First-principles data

When C4Si3Ti [P-4m2, No. 115] (ε_biax = +2% in the (001) plane, all other strains zero) is calculated with DFT (r2SCAN) (remark: doubtful), the electron effective mass is 0.39 m_0.

We ran DFT (PBEsol) on B1 strontium monosulfide and found that its electron effective mass is 0.40 m_0.

We ran DFT (PBEsol) on zinc blende ZnS [F-43m, No. 216] (under an applied pressure of 12 GPa) and found that its electron effective mass is 0.19 m_0. Experimentally, ZnS (cubic, F-43m) at ambient pressure has an electron mass of 0.34 m_e.

We ran DFT (PBEsol) on LiNa7S4 [P-43m, No. 215] and found that its electron effective mass is 0.29 m_0.

We ran DFT (PBEsol) on InScN2 [P-4m2] and found that its electron effective mass is 0.27 m_0.

When alpha-rhombohedral elemental boron (-2% biaxial strain parallel to (0001)) is calculated with DFT (PBEsol) (remark: doubtful), the electron effective mass is 1.01 m_0. In the lab, unstrained B (β-rhombohedral, R-3m) shows an electron mass of 4.5 m_e.

We ran DFT (PBEsol) on wurtzite zinc monoxide [P6_3mc, No. 186] (+3.6% biaxial strain parallel to (0001)) and found that its electron effective mass is 0.13 m_0. In experiments on unstrained ZnO (wurtzite, P63mc), the electron mass is 0.27 m_e.

We ran DFT (r2SCAN) on 3C-carborundum [F-43m, No. 216] (uniaxial strain ∥ [110]: -2.4%, transverse dimensions constant) and found that its electron effective mass is 0.29 m_0. Measurements on unstrained SiC (3C, F-43m) find an electron mass of 0.32 m_e (conductivity).

When Cs2AgSbCl6 double perovskite [Fm-3m] is calculated with DFT (PBEsol), the electron effective mass is 0.35 m_0.

When cuprite (red copper oxide) (-1.5% biaxial strain parallel to (001)) is calculated with SCAN, the electron effective mass is 0.93 m_0. Measurements on unstrained Cu2O (Pn-3m) find an electron mass of 0.96 m_e.

We ran MS2 on Al2N4ScY [P4mm, No. 99] (remark: doubtful) and found that its electron effective mass is 0.26 m_0.

When AsGa2InP2 [P3m1, No. 156] is calculated with DFT (PBE), the electron effective mass is 0.04 m_0.

We ran DFT (PBEsol) on LiPN2 [I-42d] (at 10 GPa) and found that its electron effective mass is 0.43 m_0.

We ran DFT-LDA on hexagonal trisodium antimonide [P6_3/mmc, No. 194] and found that its electron effective mass is 0.07 m_0.

We ran LDA (VWN) on alpha-calcium difluoride and found that its electron effective mass is 0.54 m_0.

We ran DFT (PBEsol) on β-cristobalite silicon(IV) oxide [I-42d, No. 122] and found that its electron effective mass is 0.55 m_0. In the lab, SiO2 (amorphous) shows an electron mass of 0.5 m_e (film, tunnelling effective mass, thermally grown thin oxide, Fowler-Nordheim tunnelling).

When delafossite CuAlO2 [R-3m] (+1.5% uniaxial strain along [11-20], other dimensions held) is calculated with DFT (PBEsol), the electron effective mass is 0.68 m_0.

We ran DFT (PBEsol) on MgO [Fm-3m] (-1.2% biaxial strain in the (111) plane) and found that its electron effective mass is 0.35 m_0.

When zinc blende aluminium arsenide [F-43m, No. 216] (-0.8% biaxial strain parallel to (110)) is calculated with DFT (PBEsol) (remark: doubtful: the result may have an error that comes from the set-up or the analysis), the electron effective mass is 0.32 m_0. When unstrained AlAs (F-43m) is measured, the electron mass is 0.35 m_e (density-of-states, approximate).

When B2NP [Amm2, No. 38] is calculated with r²SCAN+rVV10, the electron effective mass is 0.58 m_0.

We ran DFT (PBE) on K2PdF4 [P4/mmm] (remark: doubtful) and found that its electron effective mass is 2.63 m_0.

When InAlN2 [R3m] (on the lattice of GaAlN2) is calculated with DFT (PBEsol), the electron effective mass is 0.20 m_0.